First-principles data

Compound; Space group; Functional; Computed energy gap [eV]
monoclinic SeTeZr; P2_1/m, No. 11; rev-vdW-DF2; 0.00